Computed values

Q: What does DFT-PBEsol give for Sc5SiSeS4 in C2/m?
A: The heat of formation is -1.7 eV per atom.

Q: What does DFT-PBEsol give for Ga5SbAs2Se3 in Pmm2?
A: The heat of formation is -0.4 eV per atom.

Q: What does PET-MAD-S 1.6 (machine-learned potential) give for K2PdS2 in Cmc2_1?
A: The heat of formation is -1.1 eV per atom.

Task: estimate the MACE-MPA-0 (machine-learned potential) result for LaY5Al4 in P4/mmm.
Answer: heat of formation -0.3 eV per atom